| compound | system | method | H-Ge bond distance at the defect site [angstrom] | net spin magnetic moment [μB] |
|---|---|---|---|---|
| α-aluminum(III) oxide | H–Ge complex (H_i–Ge_Al), charge -2, C3 symmetry | r2SCAN | 1.530 | 0 |